DFT results

CuSc2NaO4 [C2/m, #12] was studied in SevenNet-0 (machine-learned potential), where its lowest optical phonon at the zone centre (negative if imaginary) equals -79.45 cm⁻¹.

Within RPBE, tetragonal lead titanate ((001) in-plane biaxial strain of +1%) is found to have a theoretical smallest direct gap of 2.087 eV.